rev-vdW-DF2 predicts that SiO$_{2}$ (silicon dioxide) (space group No. 1) has a calculated widest gap near the Fermi level of 5.397 eV and a calculated gap between filled and empty levels of 5.397 eV. In experiments on SiO2 (amorphous, fused silica), the band gap is 9.0 eV (298 K).